With optB88-vdW//rev-vdW-DF2, we obtain for SiCl$_2$I$_2$ on the Ni/Si-terminated (111) surface of NiSi (remark: the same calculation in rev-vdW-DF2 missed its lab check) a surface binding energy of the adsorbate, E$_b$ (negative if bound) of -0.78 eV and a reaction energy of formation from gaseous HCl, SiH$_4$, HI and H$_2$ of -3.73 eV.
With r2SCAN+rVV10//rev-vdW-DF2, we obtain for AlCl3 adsorbed on Al-terminated θ-CuAl2(001) precovered with 21.9 Cu per nm² (1.46 nm² cell) (remark: the same calculation in rev-vdW-DF2 missed its lab check on clean surfaces; the surface itself rearranges; the layer rearranges into a lower form than its reference; an adsorbed state may be short-lived; the layer has a lower arrangement that the search missed; the layer is metastable) a surface binding energy of the adsorbate, E$_b$ (negative if bound) of -3.18 eV and a shift in adsorption energy vs. the clean surface (positive if weaker) of -1.37 eV.